compound	case	theory	remark	zero-point correction to the adsorption energy before reaction [eV]	zero-point correction to the reaction energy (from the separated reactants to the separated products) [eV]
otherwise clean GaSb(110)	reaction PH3(g) + Cl* → PH2* + HCl(g) (exchange with a surface group; the molecule's H atom bonds to the surface group's Cl atom, and the rest of the molecule stays on the surface) at a surface Ga atom, a neighbouring Sb bears H, 1.58 nm² cell	r2SCAN+rVV10	-	0.08	-0.03
fluorinated α-Al2O3(0001), with 10.2 F per nm²	ligand transfer F* + AlCl(CH3)2 → Cl* + AlF(CH3)2, which hands Cl to a top Al atom (originally bonded to 2 O and 2 F; already with 1 Cl in place of as many F), 1.37 nm² cell	r2SCAN+rVV10	the starting surface has a lower form	0.05	0.00